Q: What does DFT (r2SCAN) give for a (001) film of WAl (about 12 Å thick ({100} on the underlying cubic axes), with Cu for the outermost Al)?
A: The electron work function is 4.71 eV.

Q: What does hybrid DFT (HSE06) give for WSi₂C₃ (space group I-4m2)?
A: The calculated Eg is 0.00 eV.

Q: What does r2SCAN+rVV10 give for NiBi₂F₈ (space group C2/m) (remark: not the ground state)?
A: The E_f is -2.45 eV atom⁻¹.

Task: estimate the r2SCAN+SOC result for the (110) Ti₄TaAl₅ surface (space group P4/mmm) (7.9-Å-thick slab).
Answer: D(E) averaged from about 0.2 eV below to about 0.2 eV above EF 0.887 states/eV per atom

Q: What does hybrid DFT (HSE06) give for the neutral Te vacancy (next to 3 Cd and 1 Pb) in PbCd₂Te₃ (space group Pmn2₁) (cell size N_atoms = 24)?
A: The calculated max. energy gap near EF is 1.258 eV and the calculated HOMO-LUMO energy gap ΔEHL is 1.258 eV.

Task: estimate the DFT (r2SCAN) result for B substituting for C (site 1 of 3) in Ge2Si3C3 (space group Pm) (1 in 12).
Answer: D(E) averaged from about 0.4 eV below to about 0.4 eV above EF 0.095 states/eV per atom

Task: estimate the PET-OMAD-S (machine-learned potential) result for La₂Pt₂Au (space group P4/mbm).
Answer: G_Hill 24.30 GPa, Hill Young's modulus EH 66.78 GPa, elastic modulus C11 102.2 GPa, elastic modulus C12 76.96 GPa, elastic modulus C13 76.94 GPa and elastic modulus C33 136.3 GPa

Task: estimate the SG4 result for GaGe₂Sb (space group I-42d).
Answer: D(E) averaged from about 0.4 eV below to about 0.4 eV above EF 0.075 states/eV per atom